low-density amorphous InGaZnO$_4$ (5.53 g/cm³), O atom (bonded to 4 Zn; to 5 Zn without the defect; 3.47 Å from the defect) at an O vacancy (charge +2; the missing O was bonded to 1 In, 1 Ga and 1 Zn; nearest metals Ga at 1.8 Å, Zn at 1.8 Å, In at 2.2 Å, Zn at 2.8 Å and Zn at 3.3 Å) by LAK on r2SCAN geometries (remark: such values missed their lab check; a learned potential made the glass) -> NQCC C_Q for ¹⁷O 3.20 MHz